- PbSe<sub>5</sub>Sn<sub>4</sub> (space group I4/mmm), +2.4% equibiaxial strain in (001): DFT (r2SCAN) average of the two in-plane principal stresses (tension taken as positive) 2.898 GPa
- β-Ge3N4 (space group P63/m), +1.5% biaxial strain in the (0001) plane: DFT-PBEsol average of the two in-plane principal stresses (tension taken as positive) 5.969 GPa
- 4H-Ge, +2.25% equibiaxial strain in (0001): DFT (LDA) average of the two in-plane principal stresses (tension taken as positive) 3.384 GPa
- AlB<sub>3</sub>N<sub>4</sub> (space group C2/m), -1% equibiaxial strain in (001): rVV10 average of the two in-plane principal stresses (tension taken as positive) -5.895 GPa
- rhombohedral RbGeI3 (space group R3m), +1.5% biaxial strain in the (10-10) plane: vdW-DF-cx average of the two in-plane principal stresses (tension taken as positive) 0.394 GPa
- WS3 (space group Pm-3m), +1.5% biaxial strain in the (001) plane: optB88-vdW average of the two in-plane principal stresses (tension taken as positive) 3.120 GPa
- PdSSe (space group Pca2<sub>1</sub>), +1.6% equibiaxial strain in (001): rev-vdW-DF2 average of the two in-plane principal stresses (tension taken as positive) 1.255 GPa
- wurtzite MgTe (space group P6<sub>3</sub>mc), +2.4% biaxial strain in (0001), no Poisson relaxation: DFT (LDA) average of the two in-plane principal stresses (tension taken as positive) 1.915 GPa
- Pb<sub>3</sub>S<sub>5</sub>SeSn<sub>3</sub> (space group Cm), -3% equibiaxial strain in (001): PET-OMat-S (machine-learned potential) average of the two in-plane principal stresses (tension taken as positive) -1.996 GPa
- ordered WSe<sub>1.25</sub>Te<sub>0.75</sub> (space group P3m1), -3.6% biaxial strain in (0001), no Poisson relaxation: PBE+D3(BJ) average of the two in-plane principal stresses (tension taken as positive) -9.013 GPa
- GeN<sub>4</sub>Si<sub>2</sub> (space group P2<sub>1</sub>/m), -3% biaxial strain in (001), no Poisson relaxation: DFT-PBEsol average of the two in-plane principal stresses (tension taken as positive) -17.74 GPa
- O<sub>10</sub>Ta<sub>3</sub>V (space group Pm), +2.4% equibiaxial strain in (001): DFT (LDA) average of the two in-plane principal stresses (tension taken as positive) 7.103 GPa
- YGaN2 (space group P3m1), -2.4% biaxial strain in the (0001) plane: DFT-PBE average of the two in-plane principal stresses (tension taken as positive) -4.193 GPa
- KZnP (space group P63/mmc), +2% biaxial strain in the (0001) plane, other dimensions held: DFT-PBE average of the two in-plane principal stresses (tension taken as positive) 2.595 GPa
- calcite-type GaBO3 (space group R-3c), +3% biaxial strain in the (0001) plane: DFT-PBE average of the two in-plane principal stresses (tension taken as positive) 12.66 GPa
- AgZn3 (space group P-6m2), +1.2% biaxial strain in the (0001) plane: PBE+D4 average of the two in-plane principal stresses (tension taken as positive) 1.808 GPa
- Ag<sub>3</sub>Au<sub>3</sub>Sn<sub>2</sub> (space group Amm2), -1.2% equibiaxial strain in (001): DFT-PBE average of the two in-plane principal stresses (tension taken as positive) -1.088 GPa
- In4GaSb5 (space group Cm), -1.2% biaxial strain in the (001) plane: DFT-PBE average of the two in-plane principal stresses (tension taken as positive) -0.819 GPa
- Ga3AlAs4 (space group P3m1), +1.5% biaxial strain in the (0001) plane: DFT-PBEsol average of the two in-plane principal stresses (tension taken as positive) 2.324 GPa
- ordered Ba<sub>0.5</sub>Ca<sub>0.5</sub>TiO<sub>3</sub> (space group I-42m), +3.6% equibiaxial strain in (100): DFT-PBEsol average of the two in-plane principal stresses (tension taken as positive) 11.63 GPa
- Ag<sub>3</sub>Al<sub>8</sub>Cu (space group C222), -1.6% equibiaxial strain in (001): DFT (r2SCAN) average of the two in-plane principal stresses (tension taken as positive) -3.192 GPa
- AlIn<sub>2</sub>NSb<sub>2</sub> (space group I-4m2), -3% equibiaxial strain in (001): DFT-PBEsol average of the two in-plane principal stresses (tension taken as positive) -1.333 GPa
- FeGe2 (space group Fmmm), -2% biaxial strain in the (110) plane: DFT-PBEsol average of the two in-plane principal stresses (tension taken as positive) -7.473 GPa
- ordered AlAs<sub>0.5</sub>Sb<sub>0.5</sub> (space group R3m), -1.5% equibiaxial strain in (0001): DFT (LDA) average of the two in-plane principal stresses (tension taken as positive) -2.122 GPa